Simulation summary

crystal	space group	case	functional	remark	result
amorphous HfO2 with 6.7 OH/nm²	-	reaction O-H* + HfCp2Me2 → O-Hf(C5H5)Me2* + CpH (HfCp2Me2 = bis(cyclopentadienyl)dimethylhafnium) at a full inhibitor layer of trimethoxy(propyl)silane (bound by Si(nPr)(OMe)3 + H* → SiC5H13O2* + CH4O; 2.5 per nm²), less one molecule per cell,, surface cell area 1.19 nm²	HSE06-D3(BJ)//r²SCAN+rVV10	not checked against measurements; from a constrained structure, not a true saddle; one patch of a glass that a learned potential made	E_TS relative to the separated reactants 1.87 eV; barrier height measured from the adsorbed state 3.02 eV; ΔE_TS = E_TS(with inhibitor) − E_TS(without inhibitor), best site on each surface 2.01 eV
zirconium nitride	#225	-	PBEsol on rescaled r²SCAN geometries	not checked against measurements	bulk ballistic conductance per unit area along [10-1] at 300 K 1.14 ×10¹⁵ S/m²
low quartz (silica)	-	Zr_Si defect	r²SCAN with HSE06 band edges + a polaron self-interaction correction	less sure for a partly filled d or f shell; the host's gap may be too narrow	donor level (+1/0) above E_v 0.99 eV; donor level (+1/0) below E_c 6.80 eV
clean (001) surface of anatase TiO2	-	etch step CHF3(g) → CF2 (near the surface, with no covalent bond to it) + F (on 1 Ti) + H (on 1 O) (CHF3 breaking its C-F bond), 1.28 nm² supercell	r²SCAN+rVV10	the saddle covers only a later part of the step	fluorine-carbon distance in the transition-state geometry, for the bond that breaks 1.86 Å; lower bound on the imaginary frequency of the transition state 511 cm⁻¹
the aqueous cleavage of the Si-Si bond of Si(OH)3-SiH3 (a cluster model of silicon) by water	-	2 further explicit waters, in pure water, associative path	PBE0-D3(BJ)/SMD//B3LYP-D4	this method missed its lab check; the change with temperature is unreliable	log10 of the Eyring rate constant per bond (s⁻¹) in pure water at 80 °C -2.3; log10 of the Eyring rate constant per bond (s⁻¹) in pure water at 160 °C -1.0
amorphous mixed oxide of indium, gallium and zinc in the atomic proportions 2:1:1	-	O atom (neighbours Ga at 1.90 Å (which has 4 O), In at 2.11 Å (4 O), In at 2.17 Å (5 O); 2.47 Å from the defect) at an O vacancy (charge +1; the missing O was bonded to 3 In and 1 Zn; nearest metals In at 2.1 Å, Zn at 2.2 Å, In at 2.2 Å, In at 2.6 Å and Ga at 3.3 Å)	r2SCAN	a learned potential made the glass; it may ionize in a larger cell; this form is never the stable one in HSE06	l = 0 component of the spin population in the atom's PAW augmentation sphere 0.010 electrons; p-projected spin density integrated over the atomic PAW sphere 0.024 electrons
Ir3ScB4	#176	r2SCAN-optimized geometry	HSE06	-	areal ballistic conductance for transport normal to the (0001) plane 0.144 ×10¹⁵ S/m²; areal ballistic conductance for transport normal to the (10-10) plane 0.113 ×10¹⁵ S/m²; areal ballistic conductance for transport normal to the (11-20) plane 0.113 ×10¹⁵ S/m²; areal ballistic conductance for transport normal to the (10-11) plane 0.136 ×10¹⁵ S/m²
solid Ga(C10H18N3)H2 (C10H18N3 has SMILES CN(C)Cc1ccc(CN(C)C)[n-]1)	-	molecular solid in P21/c, primitive cell of 4 formula units, assumed to pack like the corresponding aluminum compound	r²SCAN-D4//rev-vdW-DF2	the same calculation in rev-vdW-DF2 missed its lab check on differences between like compounds	electronic sublimation energy (no vibrational corrections) 91.9 kJ mol⁻¹; subl. enthalpy (298 K, ΔE_static − 2RT approximation) 86.9 kJ mol⁻¹; DFT-D4 dispersion term in the electronic sublimation energy 57.5 kJ mol⁻¹
gas-phase reaction TiH → Ti + H	-	-	a collision-limit estimate on ωB97M-V//PBE0-D3(BJ)	not checked against measurements; a ground state's spin is unsure	log10 of an upper bound on the high-pressure rate constant in s⁻¹ at 200 °C -9.9; log10 of an upper bound on the high-pressure rate constant in s⁻¹ at 300 °C -5.5; log10 of an upper bound on the high-pressure rate constant in s⁻¹ at 400 °C -2.4
bare W(110)	-	reaction SiH2(NEt2)2 → SiH(NEt2)2* + H* (SiH2(NEt2)2 = bis(diethylamino)silane) at a full inhibitor layer of aniline (bound by aniline → C6H6N* + ½ H2; 2.0 per nm²), less one molecule per cell,, 1.48 nm² cell	optB88-vdW//r²SCAN+rVV10	not checked against measurements	E_TS relative to the separated reactants -3.45 eV; barrier height measured from the adsorbed state 0.15 eV; ΔE_TS = E_TS(with inhibitor) − E_TS(without inhibitor), best site on each surface -0.16 eV; ΔE_rxn (separated reactants → adsorbed products) -3.64 eV
clean (110)-oriented RuAl surface	-	Al atom (bonded to 3 Cl, and to 2 Ru and Al of the surface) of intact adsorbed AlCl3, coverage = 1.00/nm2	PBEsol ΔSCF on r²SCAN+rVV10 geometries	its lab check passed, but had no case like this; at best metastable, as a reacted form is lower	Al 2p3/2 relative binding energy (substrate line set to zero) 2.12 eV
diffusion of the Al vacancy along the metastable form of the coincidence interface of Al3Sc(111) with N-terminated wurtzite AlN(000-1)	-	matched at 4:13 surface cells, rotated by 13.9°, AlN strained by 3.2% and 3.2%	PBEsol	the same calculation in r2SCAN missed its lab check; an idealized interface; the clean interface may be only metastable	energy barrier to migration along [10-1] 1.46 eV; energy barrier to migration along [-12-1] 1.46 eV; migration barrier along the easiest direction, referenced to bulk 0.47 eV; migration barrier in the easiest direction minus the bulk's, plus the segregation energy -0.69 eV
gas-phase dissociation GeH2Et⁺ → GeH2 + C2H5⁺	-	-	ωB97M-V//ωB97X-D3(BJ)	not checked against measurements	0 K dissociation energy 2.80 eV
gas-phase dissociative ionization e⁻ + AlCl(NMe3) → Al(NMe3) + Cl⁺ + 2 e⁻	-	-	r²SCAN-D4//ωB97X-D3(BJ)	not checked against measurements	thermochemical onset at 0 K 18.14 eV
gaseous SiMe(OH)	-	name: hydroxo(methyl)silicon	binary-encounter-Bethe (BEB) theory on Hartree-Fock orbitals with an ωB97M-V threshold	not checked against measurements	electron-impact TICS at 70 eV 8.10 Å²; electron-impact TICS at 100 eV 7.80 Å²; electron-impact TICS at 200 eV 6.12 Å²; electron-impact TICS at 500 eV 3.56 Å²; electron-impact TICS at 1000 eV 2.15 Å²
gaseous NbH2⁻	-	quintet, anion of: niobium dihydride	r²SCAN-D4//ωB97X-D3(BJ)	the triplet is spin-contaminated, so the true gap may differ much	E(triplet) − E(quintet) 0.42 eV
amorphous Ga-Zn oxide (Ga:Zn = 5:1)	-	Ga atom (neighbours O at 1.88, 1.92, 2.00, 2.01 and 2.02 Å; nearest metal Ga at 2.85 Å; 4.24 Å from the defect) at an O vacancy (charge +1; the missing O was bonded to 3 Ga; nearest metals Ga at 1.6 Å, Ga at 2.7 Å, Ga at 2.8 Å, Ga at 3.1 Å and Ga at 3.4 Å)	HSE06 on r²SCAN geometries	a learned potential made the glass; this form is never the stable one in HSE06	l = 0 component of the spin population in the atom's PAW augmentation sphere 0.004 electrons; p-projected spin density integrated over the atomic PAW sphere 0.003 electrons; n_d↑ − n_d↓ in the atom's PAW sphere 0.001 electrons
free-standing (01-11) film of 8 cation layers cut from hexagonal (P-3m1) La2O3	-	indices based on a 3.9 × 3.9 × 6.1 Å unit cell, bare surfaces	one-shot HSE06 on r²SCAN+rVV10 orbitals and geometries	this method missed its lab check; the k-mesh can miss a band edge	ionisation potential from the bulk valence band maximum averaged over the two faces 5.96 eV
wurtzite AlN alloyed with In at 33.3% of the cation sites	-	ε = -1% (biaxial), (0001) film, Al32In16N48 SQS supercell, collective wurtzite-to-wurtzite inversion via the layered-hexagonal geometry	HSE06 on r²SCAN+rVV10 geometries	not checked against measurements	energy barrier for polarization reversal 582.6 meV per formula unit
bare Mo(110) slab	-	bis(acetylacetonato)dioxomolybdenum adsorbed on a full inhibitor layer of bis(dimethylamino)dimethylsilane (bound by SiMe2(NMe2)2 → SiC6H17N2* + ½ H2; 2.0 per nm²), surface cell area 1.54 nm²	transition-state theory on optB88-vdW//r²SCAN+rVV10	not checked against measurements; it binds more strongly between the inhibitors; the adsorbed precursor is ionized, so this holds only at about one per cell; with estimated vibrations	activation energy of non-dissociative desorption at 250 °C (Arrhenius) 1.26 eV; base-10 logarithm of the rate constant for desorption of the intact molecule in s⁻¹ at 150 °C 3.5; base-10 logarithm of the rate constant for desorption of the intact molecule in s⁻¹ at 250 °C 6.4; base-10 logarithm of the rate constant for desorption of the intact molecule in s⁻¹ at 350 °C 8.4
α-In2Se3-like monolayer In2S3	-	subjected to +2% biaxial strain, after structural optimization of a polar input geometry, tetracoordinate metal beneath hexacoordinate metal	LDA	not checked against measurements	VBM energy with the top-side vacuum level set to zero -7.254 eV; conduction band minimum relative to the top vacuum level -6.204 eV
dissociation step *Al(CH3)2ClI → *Al(CH3)ClI + *CH3 on the Al-terminated (001) facet of theta-phase CuAl2	-	-	rev-vdW-DF2	-	r(Al···C) of the scissile bond in the transition structure 2.89 Å; TS imaginary mode frequency with a frozen slab (absolute value) 66 cm⁻¹; ZPE correction to E_a,fwd -0.01 eV
β-Si3N4	P63/m	Sb on Si's site, net spin 0 μB at charge +1 and 1 μB at charge 0	r2SCAN	one charge is never the lowest (negative U); such energies were too low in their lab check	classical (Franck-Condon) emission energy for radiative electron capture at charge +1 1.16 eV; E_abs for electron photoemission to the conduction band from q = 0 (vertical) 3.53 eV; photon energy of vertical emission on hole capture at charge 0, if radiative 1.46 eV; vertical hole photoionization energy of the defect in charge state +1 3.83 eV
bare Si(100), with buckled dimers (p(2×2))	-	surface Si atom (bonded to 3 Si, and to C of the adsorbate; 0.3 Å below the adsorbate-free surface's top heavy atom) beside intact adsorbed CoCp(CO)2, coverage 0.85 per nm²	HSE06 ΔSCF on r²SCAN+rVV10 geometries	its lab check passed, but had no case like this; partly dissociated, with a bond stretched by over 18%	Si 2p3/2 XPS peak position on a binding-energy scale zeroed at the adsorbate-free surface's vacuum level and calibrated with one measured line 104.49 eV; Si 2p3/2 relative binding energy (substrate line set to zero) 0.19 eV